- CrAsO4 (space group I4_1md), compare: structure: PBEsol against the same structure E − E_ref (PBEsol, ref: lower-energy structure in the trial report) -50 meV atom⁻¹
- IrO(OH) (space group R3m): r2SCAN+rVV10 calculated density 9.95 g/cm3, formation energy with respect to competing phases 160 meV atom⁻¹, E_coh 4.70 eV per atom
- NiMnO2 (space group R-3m): r2SCAN+rVV10 maximum atomic magnetic moment μ_max 4.08 μB, magnetisation μ0M 0.00 T, energy change from FM to the most stable non-FM ordering -159 meV per magnetic atom
- KScSe2 (space group R-3m): r²SCAN average volume per atom 26.1 A^3/atom